compound; symmetry; case; theory; remark; result
cubic IrNbSi; F-43m, no. 216; -; optB88-vdW; -; lowest optical phonon at the zone centre (negative if imaginary) 226.2 cm⁻¹
orthorhombic IrNb5; Cmmm, no. 65; -; r2SCAN; -; volume 17.2 Å³/atom
tetragonal CuIrAg4; I422, no. 97; at the lattice parameters of Mg4IrCu; LAK; -; density of states within about 0.2 eV of the Fermi level 0.376 states/eV per atom
cubic TiMg6O8; Fm-3m, no. 225; -; DSH; -; calculated smallest direct gap 7.693 eV
Rb3TeF; Pm-3m; +1% biaxial strain in the (001) plane; PBEsol; without LO-TO splitting; highest zone-center phonon frequency 195 cm-1
trigonal GaGeP; P3m1, no. 156; +4.5% [0001]/[11-20] shear strain; LDA; without LO-TO splitting; highest zone-center phonon frequency 378 cm-1
NaLuPo2; R-3m; +0.8% uniaxial strain along [11-20]; PBEsol; -; lowest optical phonon at the zone centre (negative if imaginary) 68.93 cm⁻¹
hexagonal LuCsSe2; P63/mmc, no. 194; at the lattice parameters of CsLuS2; WC; -; calculated band gap 1.44 eV